Calculated properties

formula; space group; method; result
Sr4CaCdP2Bi2; P4/mmm; DFT (r2SCAN); "G_H 22.90 GPa; polycrystalline Young's modulus (Hill) 56.79 GPa; C11 84.77 GPa; C12 9.97 GPa; C13 9.90 GPa; C33 99.19 GPa"
CdZn4SeS3Te; C2, #5; Stillinger-Weber (force field); "G_H 31.29 GPa; polycrystalline Young's modulus (Hill) 83.01 GPa; ω_max(Γ) of the simulation cell 437.0 cm-1; ΔE_mix vs. Imm2 CdZn4Se4Te and Imm2 CdZn4S4Te 6.401 meV/atom; ν_H 0.326; speed of sound (longitudinal, polycrystalline) 5.004 km/s"
CsBaIrH6; F-43m, #216; DFT (PBEsol); "G_H 9.08 GPa; polycrystalline Young's modulus (Hill) 24.79 GPa; C11 48.02 GPa; C12 22.09 GPa; C44 7.13 GPa"
Y4InSe3; I4/mmm, #139; PET-OMat-S (machine-learned potential); "G_H 34.03 GPa; polycrystalline Young's modulus (Hill) 86.86 GPa; C11 152.9 GPa; C12 21.69 GPa; C13 19.20 GPa; C33 156.0 GPa"
K2Cd2STeSe; Cm; DFT (PBEsol); "G_H 8.29 GPa; polycrystalline Young's modulus (Hill) 21.86 GPa; ω_max(Γ) of the simulation cell 328.1 cm-1; ΔE_mix vs. C2/m K2Cd2STe2 and C2/m K2Cd2SSe2 5.129 meV/atom; ν_H 0.319; speed of sound (longitudinal, polycrystalline) 2.733 km/s"
Cd3Zn3Te4Se2; Cm, #8; PET-OMat-S (machine-learned potential); "G_H 17.54 GPa; polycrystalline Young's modulus (Hill) 45.96 GPa; ω_max(Γ) of the simulation cell 189.8 cm-1; ν_H 0.310; speed of sound (longitudinal, polycrystalline) 3.432 km/s; speed of sound (shear waves, polycrystal) 1.800 km/s"
Ba2Ir2Al7In; P2/m; PET-OMat-S (machine-learned potential); "G_H 39.68 GPa; polycrystalline Young's modulus (Hill) 96.07 GPa; ω_max(Γ) of the simulation cell 453.7 cm-1; ΔE_mix vs. Pmma BaIrIn4 and Pmma BaIrAl4 63.10 meV/atom; ν_H 0.211; speed of sound (longitudinal, polycrystalline) 4.268 km/s"
Sr3Mg2Zn7; C2/m; PET-OMAD-S (machine-learned potential); "G_H 18.05 GPa; polycrystalline Young's modulus (Hill) 47.23 GPa; ν_H 0.308; speed of sound (longitudinal, polycrystalline) 3.595 km/s; speed of sound (shear waves, polycrystal) 1.892 km/s; Θ_D (elastic) 227.9 K"